DFT results

When a (001)-oriented monoclinic TiMnO$_{4}$ surface (space group P2/c) (7.3 Å thick film) is calculated with HISS (remark: not the ground state), the EA is 5.8 eV. When tetragonal Co$_{4}$Zn (space group I4/m) is calculated with GGA-PBEsol, the elastic constant C$_{13}$ is 178.4 GPa, the elastic constant C$_{33}$ is 269.0 GPa, the elastic constant C$_{44}$ is 132.8 GPa, the maximum local spin moment is 1.539 μ_B, the Poisson's ratio (Hill) is 0.319 and the polycrystalline longitudinal sound velocity is 5.931 km s⁻¹. When tantalum substituting for platinum (TaPt) (4-fold site) in trigonal diplatinum silicide (space group P31m) (1-in-18 replacement) is calculated with r²SCAN, the density of states within about 0.4 eV of the Fermi energy is 0.304 states/eV per atom. When potassium substituting for strontium (KSr) in orthorhombic SrLaAuSTe$_{2}$ (space group Cmcm) (1-in-6 replacement) is calculated with HSE (remark: doubtful: it includes the strain energy of another functional's geometry), the ΔE$_{sub}$ is 2.5 eV. We ran GGA-PBEsol on neutral cadmium on the tellurium site (CdTe) (next to 4 Cd and 2 Sn) in tetragonal CdSn$_{4}$Te$_{5}$ (space group I4/mmm) (50-atom supercell) and found that its density of states within about 0.4 eV of the Fermi energy is 0.220 states/eV per atom. We ran PET-OMAD-S (machine-learned potential) on arsenic substituting for tin (AsSn) (site 2 of 3) in tetragonal Pd$_{5}$Sn$_{7}$ (space group I4mm) (1-in-21 replacement) and found that its ΔE$_{sub}$ is 0.4 eV. When monoclinic NiCu$_{3}$ (space group C2/m) is calculated with BLYP, the density of states within about 0.4 eV of the Fermi energy is 0.458 states/eV per atom. We ran r²SCAN on a (110)-oriented orthorhombic Ti$_{2}$NbSn surface (space group Ama2) (6.4 Å thick film) and found that its workfunction is 3.8 eV. We ran PET-OMat-S (machine-learned potential) on tellurium substituting for bromine (TeBr) in rhombohedral Sr$_{2}$CuO$_{2}$Br (space group R-3m) (1-in-4 replacement) and found that its ΔE$_{sub}$ is 2.5 eV. We ran GGA-PBEsol on a (10-10)-oriented hexagonal CoSn surface (space group P6$_{3}$/mmc) (6.7 Å thick film) and found that its workfunction is 4.3 eV. When calcium substituting for potassium (CaK) in hexagonal KSrSb (space group P6$_{3}$/mmc) (1-in-16 replacement) is calculated with GGA-PBEsol (remark: doubtful), the ΔE$_{sub}$ is 0.4 eV. We ran r²SCAN on platinum substituting for boron (PtB) in zinc-blende boron phosphide (1-in-27 replacement) (remark: doubtful) and found that its ΔE$_{sub}$ is 3.2 eV. We ran HSE on cobalt substituting for copper (CoCu) (next to 5 Al, 2 Cu and 3 Pt) in monoclinic Pt$_{2}$Cu$_{3}$Al$_{4}$ (space group P2/m) (1-in-12 replacement) and found that its density of states within about 0.4 eV of the Fermi energy is 0.289 states/eV per atom. When a neutral copper monovacancy (VCu) (site 2 of 3) in orthorhombic Pt$_{2}$NiCu$_{5}$ (space group Pbam) (pure-element reservoirs, 32-atom supercell) is calculated with vdW-DF2 (remark: doubtful: it includes the strain energy of another functional's geometry), the defect formation enthalpy ΔH$_{f}$ is 0.2 eV. When the (001) surface of SrAgBi (space group P4/nmm) (22.5 Å film) is calculated with HSE03, the workfunction is 2.5 eV. We ran r²SCAN on Ti3Ta (space group Imm2) and found that its ΔE$_{f}$ is 0.1 eV per atom.